{"compound": "tetragonal Cd₁₁Te₁₆Zn₄Zr", "space_group": "I-42m, no. 121", "method": "r²SCAN+rVV10", "shear modulus of elasticity [GPa]": 15, "Young's modulus of elasticity [GPa]": 39}
{"compound": "tetragonal BiMgZr", "space_group": "P4/nmm, no. 129", "method": "r2SCAN", "shear modulus of elasticity [GPa]": 20, "Young's modulus of elasticity [GPa]": 55}
{"compound": "GeSiO4", "space_group": "I-4", "method": "HSE06", "theoretical minimum vertical gap between the valence and conduction bands [eV]": 6.87}
{"compound": "trigonal Br₃I₄Ta₃Te", "space_group": "P3m1, no. 156", "method": "the study of doping limits (r²SCAN+rVV10, against HSE06's band edges)", "n-type dopability limit below the conduction-band minimum (CBM) [eV]": 0.00, "VBM-referenced Fermi energy at the hole-doping limit [eV]": -0.09}
{"compound": "stannite CdCu₂S₄Sn", "space_group": "I-42m, no. 121", "method": "r2SCAN", "ρ [g/cm³]": 4.76, "E_hull (compound itself excluded from the hull) [meV atom⁻¹]": 6, "E_coh per atom [eV atom⁻¹]": 3.52, "lab value": "density = 4.77 g/cm³ (tetragonal, X-ray density)"}
{"compound": "hexagonal RhRu₃", "space_group": "P6₃/mmc, no. 194", "system": "dilute Cu solute", "method": "r2SCAN", "solution energy of Cu [eV]": 0.65, "Cu dissolution enthalpy under solute-saturated conditions [eV]": 0.65, "misfit volume of Cu [Å^3]": -1.1, "ΔH_sol(saturation) − ΔH_sol(elemental reference) [eV]": 0.00}
{"compound": "monoclinic CdCu₂Se₂SiTe₂", "space_group": "C2, no. 5", "system": "(100) face", "method": "r2SCAN", "E_surf [J/m2]": 0.28}
{"compound": "SmTiCo11", "space_group": "Imm2", "system": "(010) surface", "method": "r2SCAN", "E_surf [J/m2]": 2.25}
{"compound": "CaHfN2", "space_group": "R-3m", "method": "r²SCAN, Reuss's bound at 300 K", "B_R (300 K, r2SCAN) [GPa]": 173.9}
{"compound": "orthorhombic Ga₂O₄V", "space_group": "Imma, no. 74", "system": "(211) face", "method": "r2SCAN", "E_surf [J/m2]": 0.98}
{"compound": "chalcopyrite InLiSe₂", "space_group": "I-42d, no. 122", "method": "HSE06+D3", "theoretical minimum vertical gap between the valence and conduction bands [eV]": 2.72, "theoretical band gap with SOC [eV]": 2.59, "ρ [g/cm³]": 4.70, "E_hull (compound itself excluded from the hull) [meV atom⁻¹]": -46, "lab value": "InLiSe2 (Pna21): band gap = 2.86 eV; InLiSe2 (orthorhombic, Pna21): band gap = 2.86 eV (direct), density = 4.47 g/cm³"}
{"compound": "orthorhombic Al₂₀FeO₄₈Y₁₁", "space_group": "F222, no. 22", "method": "HSE06", "theoretical energy gap [eV]": 3.65}
{"compound": "trigonal MoSeTe", "space_group": "P-3m1, no. 164", "method": "HSE06", "theoretical energy gap [eV]": 0.96}
{"compound": "rhombohedral C₄HfNb₃", "space_group": "R-3m, no. 166", "method": "r2SCAN", "magnetic moment [μB/atom]": 0.00}
{"compound": "monoclinic S₄SiTl₄", "space_group": "Cc, no. 9", "method": "r²SCAN+rVV10", "magnetic moment [μB/atom]": 0.00}
{"compound": "orthorhombic Se₄SrY₂", "space_group": "Pnma, no. 62", "method": "r2SCAN", "K_0 [GPa]": 55}
{"compound": "Na4(AsO4)(OH)", "space_group": "Pnma", "method": "r²SCAN+rVV10", "magnetic moment [μB/atom]": 0.00}
{"compound": "tetragonal Be₂N₂Sr", "space_group": "I4/mcm, no. 140", "method": "an optimally tuned hybrid with spin-orbit coupling", "theoretical energy gap [eV]": 3.58}
{"compound": "La4N2Se3", "space_group": "C2/c", "system": "neutral La vacancy", "method": "r²SCAN+rVV10", "change in total cell magnetization due to one vacancy [μB]": 1}
{"compound": "monoclinic AsBe₂P₃Pb₂", "space_group": "C2, no. 5", "method": "r2SCAN", "enthalpy of formation [eV atom⁻¹]": -0.10}
{"compound": "monoclinic AlI₆Sb", "space_group": "C2/m, no. 12", "method": "r²SCAN+rVV10", "magnetic moment [μB/atom]": 0.00}
{"compound": "monoclinic STeZn₂", "space_group": "Cm, no. 8", "system": "(010) face", "method": "r²SCAN+rVV10", "E_surf [J/m2]": 0.46}
{"compound": "triclinic Cu₃H₂Mo₂O₁₀", "space_group": "P-1, no. 2", "method": "r²SCAN+U", "shear modulus of elasticity [GPa]": 26, "Young's modulus of elasticity [GPa]": 64}
{"compound": "monoclinic Ba₄Cu", "space_group": "C2/m, no. 12", "method": "optB86b-vdW", "magnetic moment [μB/atom]": 0.00}